Calculated properties

RhCuO2 (space group No. 194) | r²SCAN | gap slope with pressure: 5.5 meV/GPa | computed gap slope with log volume: -0.95 eV | computed least direct gap slope with log volume: -0.22 eV | hydrostatic bulk modulus: 173 GPa